{"compound": "H at the Σ7 (321)[-111] symmetric tilt grain boundary in fcc Rh", "system": "most stable interstitial site, one solute atom per 0.81 nm²", "method": "r2SCAN", "remark": "this method missed its lab check", "solute binding energy relative to an interstitial site in bulk Rh, negative if bound [eV]": -0.27}